Crystal	Symmetry	System	Theory	Result
Hf4CrN3	P63/mmc	C substituting for N (site 2 of 2), 16.7% C	PBEsol+DMFT	largest lasting moment of a d shell in the paramagnet 3.037 μB; largest instantaneous moment of a d shell 3.456 μB
6R-tantalum disulfide	-	aluminum at the tantalum position (site 2 of 2), 1 out of 8	r²SCAN+D3(BJ)	density of states within about 0.4 eV of the Fermi level 0.350 states/eV per atom